- β-Ga2O3 (C2/m), Sr on Ga's site, charge -1, on the Ga site with 6 O at 1.94 to 2.07 Å, atom: O with 2 Ga at 1.78 Å and 1 Sr at 2.26 Å, 2.3 Å from the defect: PBEsol ΔSCF on r2SCAN geometries (remark: such values missed their lab check) O 1s binding energy shift with respect to the corresponding site in the pristine bulk -1.17 eV, ΔE_B(O 1s) relative to the perfect-crystal O site average -1.06 eV
- amorphous HfO2 on monolayer MoS2, O atom (bonded to 5 Hf at 2.10 to 2.71 Å; 4.4 Å from the defect's centre; 4.7 Å into the amorphous HfO2 from the interface) at an O vacancy (charge +2; 2.1 Å into the amorphous HfO2 from the interface) in a stack: r2SCAN ΔSCF on HSE06+D3(BJ) geometries (remark: atoms' shifts narrowly missed their lab check; one small model of the interface) O 1s binding energy shift with respect to the same atom without the defect 0.40 eV
- glassy In₂O₃, O atom (neighbours In at 2.10 Å (which has 5 O), In at 2.11 Å (6 O), In at 2.13 Å (5 O); 2.68 Å from the defect) at interstitial H (charge -1; as H on metal; nearest metals In at 1.8 Å, In at 2.0 Å, In at 2.5 Å, In at 3.3 Å and In at 3.7 Å): LAK ΔSCF on r2SCAN geometries (remark: not checked against measurements; a learned potential made the glass; usually not the lowest form at this charge; without the cell's charged background, about 0.2 eV higher per unit of positive charge) E_B(O 1s) − ⟨E_B(O 1s, defect-free film)⟩ -0.52 eV
- α-cristobalite SiO₂(101) with 4.9 Q³ silanols/nm², O atom (in C2H7HfO3Zn; bonded to H and Hf; accepting an H bond from O) of the adsorbed product of the step Hf-O-H* + ZnEt2 → Hf-O-ZnEt* + C2H6 (earlier: HfCl4 binds at O-H and loses Cl as HCl, then H2O replaces the grafted group's Cl with OH, releasing HCl (three times)), coverage 0.61 per nm²: r2SCAN ΔSCF on r2SCAN+rVV10 geometries (remark: not checked against measurements; the product may have lower forms) XPS chemical shift of O 1s vs. O bonded to 2 H in H₂O(g) -2.17 eV, O 1s CLS in the initial-state approximation, relative to O bonded to 2 H in an isolated H₂O molecule 0.37 eV, core-hole screening part of the O 1s CLS relative to O coordinated to 2 H in an isolated H₂O molecule -2.54 eV
- amorphous In-Ga-O with In:Ga = 3:1, O atom (neighbours In at 2.12 Å (which has 5 O), In at 2.16 Å (5 O), In at 2.27 Å (5 O), In at 2.34 Å (4 O); 3.14 Å from the defect) at an O vacancy holding one H (charge -1; as H on metal; the missing O was bonded to 4 In; nearest metals Ga at 1.6 Å, In at 2.2 Å, In at 2.3 Å, In at 2.6 Å and In at 3.7 Å): r2SCAN ΔSCF (remark: not checked against measurements; a learned potential made the glass; it may ionize in a larger cell; metals trap two of the electrons, and in HSE06 such forms are almost never as stable as charge +1; without the cell's charged background, about 0.2 eV higher per unit of positive charge) E_B(O 1s) − ⟨E_B(O 1s, defect-free film)⟩ 0.08 eV
- (1̄11)-oriented monoclinic HfO₂ after surface hydroxylation (2.3 × 10¹⁴ terminal and 2.3 × 10¹⁴ bridging OH groups/cm²), O atom (in Cl2HHfO; bonded to H and Hf, and to Hf of the surface) of the adsorbed product of the step O-HfCl3* + H2O → O-HfCl2(OH)* + HCl (earlier: HfCl4 binds at O-H and loses Cl as HCl), coverage 0.76 per nm²: PBEsol ΔSCF on r2SCAN+rVV10 geometries (remark: not checked against measurements; the product may have lower forms) XPS chemical shift of O 1s vs. O bonded to 2 H in H₂O(g) -3.00 eV
- hexagonal gallium nitride, Ge-for-Ga substitution adjacent to an O-for-N substitution, charge 0, atom: O with 3 Ga at 1.88 to 1.89 Å, part of the defect: r2SCAN ΔSCF (remark: such values missed their lab check) O 1s BE shift referenced to the oxygen-on-nitrogen defect with charge +1 -1.96 eV, initial-state O 1s binding-energy shift with respect to the O_N defect with charge +1 -2.12 eV, final-state component of the O 1s CLS (vs. O_N with q = +1) 0.16 eV
- reduced-density amorphous InGaZnO₄ (ρ = 5.53 g cm⁻³), O atom (neighbours Ga at 1.85 Å (which has 3 O), Zn at 1.94 Å (4 O), In at 2.12 Å (6 O); 2.89 Å from the defect) at an O vacancy (charge 0; the missing O was bonded to 1 In, 1 Ga and 1 Zn; nearest metals Ga at 1.6 Å, In at 1.8 Å, Zn at 1.9 Å, Zn at 3.1 Å and Zn at 3.1 Å): LAK ΔSCF on r2SCAN geometries (remark: not checked against measurements; a learned potential made the glass; includes a lasting rearrangement of the glass) E_B(O 1s) − ⟨E_B(O 1s, defect-free film)⟩ -0.42 eV